First-principles data

According to r²SCAN + SOC, hole carriers in H6Li2O6Sn in #14 (remark: The holes are so heavy that they may hop rather than move in bands, which the calculation assumes) has a Seebeck coefficient at 600 K (doping 1e+18 per cm³) of 802 μV/K, a Seebeck coefficient at 600 K (doping 1e+19 per cm³) of 604 μV/K, a Seebeck coefficient at 600 K (doping 1e+20 per cm³) of 406 μV/K and a Seebeck coefficient at 600 K (doping 1e+21 per cm³) of 209 μV/K.

At the HSE06 + SOC level, electrons in MgZn2O3 in Imm2 shows a Seebeck coefficient at 600 K (doping 1e+18 per cm³) of -428 μV/K, a Seebeck coefficient at 600 K (doping 1e+19 per cm³) of -235 μV/K and a Seebeck coefficient at 600 K (doping 1e+20 per cm³) of -82 μV/K.

According to r²SCAN + SOC, n-type conduction in CdInSSb in #160 (remark: The undoped crystal's own electrons and holes change the coefficient by 10 μV/K or more up to 10¹⁹ per cm³ at 300 K, up to 10¹⁹ at 600 K and up to 10²⁰ at 900 K, and the second set's often at heavier doping and lower temperature too. Those values, of which some even have their sign reversed, hang on the gap, and on giving electrons and holes the same relaxation time. r2SCAN usually makes a gap too narrow. HSE06 gives these bands a gap of 0.04 eV) has a Seebeck coefficient at 600 K (doping 1e+18 per cm³) of 10 μV/K, a Seebeck coefficient at 600 K (doping 1e+19 per cm³) of -37 μV/K and a Seebeck coefficient at 600 K (doping 1e+20 per cm³) of -65 μV/K.

At the HSE06 + SOC level, electrons in BaYAuSe3 in Cmcm shows a Seebeck coefficient at 600 K (doping 1e+18 per cm³) of -584 μV/K, a Seebeck coefficient at 600 K (doping 1e+19 per cm³) of -387 μV/K, a Seebeck coefficient at 600 K (doping 1e+20 per cm³) of -200 μV/K and a Seebeck coefficient at 600 K (doping 1e+21 per cm³) of -63 μV/K.

According to r²SCAN + SOC, n-type conduction in Ag2MgS4Si in #121 has a Seebeck coefficient at 600 K (doping 1e+18 per cm³) of -411 μV/K, a Seebeck coefficient at 600 K (doping 1e+19 per cm³) of -220 μV/K and a Seebeck coefficient at 600 K (doping 1e+20 per cm³) of -75 μV/K.

At the HSE06 + SOC level, hole carriers in Ba2O7SrTi2 in #139 shows a Seebeck coefficient at 600 K (doping 1e+18 per cm³) of 855 μV/K, a Seebeck coefficient at 600 K (doping 1e+19 per cm³) of 657 μV/K, a Seebeck coefficient at 600 K (doping 1e+20 per cm³) of 459 μV/K and a Seebeck coefficient at 600 K (doping 1e+21 per cm³) of 260 μV/K.

According to r²SCAN + SOC, electrons in Sc2Rh5SiB2 in P4/mbm (remark: The undoped crystal's own electrons and holes change the coefficient by 10 μV/K or more up to 10²¹ per cm³ at 300 K, up to 10²¹ at 600 K and up to 10²¹ at 900 K, and the second set's often at heavier doping and lower temperature too. Those values hang on the overlap, and on giving electrons and holes the same relaxation time. r2SCAN can close a real gap. HSE06 gives these bands no gap) has a Seebeck coefficient at 600 K (doping 1e+18 per cm³) of -22 μV/K, a Seebeck coefficient at 600 K (doping 1e+19 per cm³) of -22 μV/K, a Seebeck coefficient at 600 K (doping 1e+20 per cm³) of -21 μV/K and a Seebeck coefficient at 600 K (doping 1e+21 per cm³) of -17 μV/K.

At the r²SCAN + SOC level, n-type conduction in Rh2Se4Zn in #227 (remark: The undoped crystal's own electrons and holes change the coefficient by 10 μV/K or more up to 10¹⁸ per cm³ at 600 K and up to 10¹⁹ at 900 K, and the second set's often at heavier doping and lower temperature too. Those values hang on the gap, and on giving electrons and holes the same relaxation time. r2SCAN usually makes a gap too narrow. HSE06 gives these bands a gap of 1.17 eV) shows a Seebeck coefficient at 600 K (doping 1e+18 per cm³) of -479 μV/K, a Seebeck coefficient at 600 K (doping 1e+19 per cm³) of -400 μV/K, a Seebeck coefficient at 600 K (doping 1e+20 per cm³) of -218 μV/K and a Seebeck coefficient at 600 K (doping 1e+21 per cm³) of -100 μV/K.